When Os1 Si2 Zr2 [C2/m] (using the Zr2FeSi2 cell parameters) is calculated with MACE-MPA-0 (machine-learned potential), the bulk modulus is 242 GPa.
When In2 Mg3 P4 [C2/c] (under an applied pressure of 6 GPa) is calculated with GLLB-SC, the hole conductivity effective mass (directional harmonic mean) is 0.520 m_e.
We ran r2SCAN on Mo1 O8 Ru1 W1 [Cm] ((100) in-plane biaxial strain of -1.5%) and found that its D(E) averaged from about 0.4 eV below to about 0.4 eV above E_F is 0.204 states/eV per atom.
We ran MS-PBEl on Pt3 Ru1 Si4 Zr2 [P-4m2] (under an applied pressure of 15 GPa) and found that its D(E) averaged from about 0.2 eV below to about 0.2 eV above E_F is 0.330 states/eV per atom.
When Ga1 Ti2 Zn1 [P4/mmm] ((001) in-plane biaxial strain of +2.4%) is calculated with PBEsol+DMFT, the largest paramagnetic-state d-shell local moment at long times is 0.340 μ_B, the largest instantaneous d-shell moment m_inst is 1.696 μ_B and the m*/m_band is 1.371.
When Fe1 Ir2 Zn1 [R-3m] (ferromagnetic alignment) is calculated with PBEsol, the D(E) averaged from about 0.4 eV below to about 0.4 eV above E_F is 0.826 states/eV per atom, the spin polarization near the Fermi level is 4.06 % and the maximum local spin moment is 2.477 μ_B.
We ran r2SCAN on KH3NBr [P21] and found that its electron band mass is 0.47 m_e.
When VSn3S4Te4 [P3m1] is calculated with PBEsol+DMFT, the largest paramagnetic-state d-shell local moment at long times is 2.065 μ_B and the largest instantaneous d-shell moment m_inst is 2.670 μ_B.
We ran PET-OMat-S (machine-learned potential) on Ca3Al2P4 [C2/c] and found that its formation energy from the elements is -1.02 eV/atom.
We ran r2SCAN0+SOC on Al5 As3 In3 Sb5 [R3m] (using the Ga3Al5As3Sb5 cell parameters) and found that its calculated lowest direct bandgap is 1.243 eV.
We ran HSE06 on Br1 Co1 La1 Nb2 O7 [P4/mmm] ((001) in-plane biaxial strain of -1.5%) and found that its maximum local spin moment is 2.695 μ_B.
When KAgO2 [Cmcm] is calculated with SevenNet-l3i5 (machine-learned potential), the V/N is 20.2 Å³ per atom.
When C12H12N2Te2 [P-1] is calculated with r2SCAN+D3(BJ), the hole conductivity effective mass (directional harmonic mean) is 1.268 m_e.
When C3 Si2 V1 [Cmc21] (Cmc21-type order, 44% pairs of dissimilar atoms) is calculated with SevenNet-l3i5 (machine-learned potential), the V/N is 10.8 Å³ per atom.
We ran MACE-MPA-0+D3(BJ) (machine-learned potential) on Hf1 O4 Zr1 [Cmmm] and found that its relative energy vs. the I41/amd polymorph is -4.67 meV atom⁻¹.
When Ag5FBr4 [I4/mmm] is calculated with WC, the V/N is 22.3 Å³ per atom.
We ran optB88-vdW on Li1 Nb1 Os1 Sn1 [F-43m] (remark: without LO-TO splitting) and found that its highest phonon wavenumber at q = 0 (without LO–TO splitting) is 394 cm⁻¹.
When Be1 Cd1 Hg1 S3 [Imm2] is calculated with PBEsol, the electron band mass is 0.14 m_e.
We ran CHGNet 0.3.0 (machine-learned potential) on Ni3Co3Ga2 [Pmmm] (+3.6% biaxial strain in the (001) plane, other dimensions held) and found that its strain energy is 30.47 meV atom⁻¹ and its mean in-plane stress σ_∥ (positive = tensile) is 11.41 GPa.
When Ca1 La2 O4 [Fd-3m] is calculated with PBEsol, the lattice constant a is 10.07 angstrom, the ρ is 4.972 g/cm3 and the mean NN distance is 2.374 angstrom.
We ran vdW-DF2 on Fe1 I1 Y1 [P-3m1] (using the YGaI cell parameters) and found that its magnetic moment per atom is 0.35 μ_B/atom.
When Mo1 Sn4 [I-42m] is calculated with PET-OMat-S (machine-learned potential), the elastic stiffness c44 is 39.04 GPa, the max. Γ phonon freq. (computed cell) is 224.8 cm⁻¹, the VRH Poisson's ratio is 0.317, the longitudinal wave velocity of the polycrystalline aggregate is 3.936 km/s, the aggregate shear-wave velocity V_S is 2.036 km/s and the elastic Debye temperature θ_D is 233.2 K.
When Zr2TiPd2Ni2As4 [Pm] is calculated with r2SCAN, the lattice constant a is 6.461 angstrom, the b-axis lattice constant is 3.836 angstrom, the unit-cell edge length c is 7.375 angstrom, the ρ is 7.815 g/cm3, the mean NN distance is 2.480 angstrom and the angle β between the conventional lattice vectors a and c is 90.77 °.
We ran r2SCAN on Co1 Mg3 O6 [R-3] (using the Mg3IrO6 cell parameters) and found that its calculated energy band gap is 0.00 eV.